According to r2SCAN+SOC, Ti₅TaSb₂ [No. 115] has a DOS within ~0.4 eV of E_F of 1.295 states/eV per atom.
According to DFT (LDA), Zr2NiAu3Al2 [P3m1] has a DOS within ~0.4 eV of E_F of 0.495 states/eV per atom.
At the DFT-r2SCAN level, a substitutional P impurity at the O site (site 2 of 3) in BaSn₂O₃ [No. 29] (1 in 12) shows an energy of substitution of 4.22 eV.
At the DFT-PBEsol level, ZrNb₂N₃ [No. 187] shows a DOS within ~0.4 eV of E_F of 0.302 states/eV per atom.
At the r2SCAN+rVV10 level, the (110) face of V₃Cr₅ [No. 123] (8.1 Å film) shows a WF of 4.94 eV.
According to HISS, the (110) face of VNi₅ [No. 12] (12.5 Å film) has a calculated electronic band gap of 0.00 eV.
According to r2SCAN+D3(BJ), a substitutional Br impurity at the S site (site 1 of 4) in ZrTeS₄ [No. 31] (1 in 16) (remark: doubtful) has a net μ_spin per cell of 0.111 μ_B and a highest spin magnetic moment among all atomic sites of 0.028 μ_B.
At the DFT-HSE06 level, a (100) thin film of MgRh₂Zn₂ (about 14 Å thick (on the ordered crystal's own axes), with Cd for the outermost Zn) shows a calculated electronic band gap of 0.00 eV.
At the DFT-r2SCAN level, a substitutional Er impurity at the Nb site (12-fold site) in Nb₅Te₄ [No. 87] (20% Er) shows a DOS within ~0.4 eV of E_F of 0.692 states/eV per atom, a spin polarization ratio near the Fermi energy of -34.60 %, a net μ_spin per cell of 2.826 μ_B and a highest spin magnetic moment among all atomic sites of 2.892 μ_B.
At the DFT (LDA) level, a substitutional Ca impurity at the Ga site in SC16 gallium arsenide [No. 205] (1 in 16) (remark: doubtful: it includes the strain energy of another functional's geometry) shows an energy of substitution of -0.72 eV.
At the DFT-PBEsol level, the (100) face of ScHfIr₂ [No. 139] (8.8 Å film) shows an E_surf of 1.98 J/m2.
According to DFT-PBEsol, a (110) thin film of MgZnTe₂ (about 11 Å thick) has a length of lattice vector a of 8.883 angstrom, a lattice constant b of 12.40 angstrom, a mean nearest-neighbour (NN) spacing of 2.637 angstrom and a vertical height h between the lowest and highest atoms of 9.412 angstrom.
According to DFT-r2SCAN, the (101̄0) face of Mn₅Rh [No. 189] (11.3 Å film) has a WF of 4.37 eV.
At the DFT-PBEsol level, neutral Cd on the Sn site in CdZn₃Sn₂O₈ [No. 166] (28-atom cell) shows a net μ_spin per cell of 2 μ_B and a highest spin magnetic moment among all atomic sites of 0.313 μ_B.
At the DFT-PBEsol level, CdHg₄S₅ [No. 8] shows a formation energy from the elements of -0.29 eV/atom.
According to optB86b-vdW, Cd substituting for Bi (site 2 of 3) in nevskite (BiSe) [P-3m1] (1 in 18) (remark: doubtful: it includes the strain energy of another functional's geometry) has an energy of substitution of -0.14 eV.